First-principles data

| Compound | Symmetry | System | Theory | Result |
|---|---|---|---|---|
| cubic spinel AgIn5S8 | F-43m | - | hybrid DFT (HSE06) | theoretical lowest direct bandgap 1.01 eV |
| C4H2O3 | P2_12_12_1 | - | hybrid DFT (HSE06) | theoretical lowest direct bandgap 4.40 eV |
| Y2MgCu2 | P4/mbm | - | DFT (r2SCAN) | density ρ 5.07 g/cm^3; decomposition energy (negative if stable) -13 meV/atom; E_coh per atom 3.78 eV/atom; density of states at the Fermi level 1.07 per eV per atom |
| In2Te2Se | Cc | - | the study of doping limits (r2SCAN+rVV10, against HSE06's band edges) | n-type doping limit below the conduction band minimum -0.13 eV; p-type doping limit above the VBM 0.26 eV |
| Mn5Rh2 | C2/m | - | DFT (r2SCAN) | density ρ 8.13 g/cm^3; decomposition energy (negative if stable) 21 meV/atom; E_coh per atom 4.20 eV/atom; density of states at the Fermi level 0.30 per eV per atom |
| Sc4AlN3 | P6_3/mmc | - | DFT (r2SCAN) | minimum anti-site pair energy 2.31 eV |
| Lu2IrIn | P4/mmm | - | r2SCAN+rVV10 | net magnetic moment μ 0.00 μ_B/atom |
| Mg3Pd4Si | P4/mmm | - | r2SCAN+rVV10 | bulk modulus 118 GPa |
| Ni16GeP5 | P-1 | (1-30) surface plane, without spin polarization | DFT (r2SCAN) | surface energy per unit area 1.77 J/m2 |
| Ag2CdSnSe2S2 | C2 | - | r2SCAN+rVV10 | volume per atom 25.7 Å³/atom |
| ordered Hf0.75Ti0.25SnO3 | Pm | - | derived from HSE06, and from the study of self-trapping (r2SCAN, with the carrier's self-interaction removed), with any spin-orbit correction | theoretical bandgap with any SOC correction, minus the depth of the electron polaron level 1.90 eV |
| LaGeS3 | P2_1/c | - | r2SCAN+rVV10, without spin-orbit coupling, averaged at 300 K, over all directions | avg. m_h* 1.16 m_e |